* monoclinic HfZrCoAs (hafnium zirconium cobalt arsenide) in #11, (100)-oriented surface, 9.9 Å slab: rev-vdW-DF2 (remark: doubtful: it includes the strain energy of another functional's geometry) specific surface energy 1.74 J m⁻²
* ZrCuSi2 in P4/nmm: rev-vdW-DF2 computed electronic band gap 0.00 eV
* cubic intermetallic Ti3Sn in #221, Bi_Sn center, site fraction 1/8: r2SCAN+SOC density of states N(E) averaged over approximately EF ± 0.4 eV 1.345 states/eV per atom
* triclinic CsLiCdO2 (cesium lithium cadmium oxide) in #2, (010)-oriented surface, 11.2 Å slab: HSE06 computed direct gap Eg,dir 2.570 eV
* Pd5Au2Zn2 in C2/m, neutral Pd vacancy (next to 3 Au, 6 Pd and 3 Zn), 36-atom cell, from the pure elements: r²SCAN defect formation enthalpy ΔHf 1.26 eV
* orthorhombic intermetallic NiAu2CuSn2 in #71, (100)-oriented surface, 7.9 Å slab: rMGGAC (remark: doubtful) density of states N(E) averaged over approximately EF ± 0.2 eV 0.360 states/eV per atom
* trigonal CN5Ta2W4 in #156: TPSS density of states N(E) averaged over approximately EF ± 0.4 eV 0.336 states/eV per atom
* orthorhombic intermetallic Y2PdCu3Ga4 in #21, Si_Ga center (site 3 of 3), site fraction 1/12: r2SCAN+D3(BJ)-ATM+SOC (remark: doubtful: it includes the strain energy of another functional's geometry) ΔE_sub -0.52 eV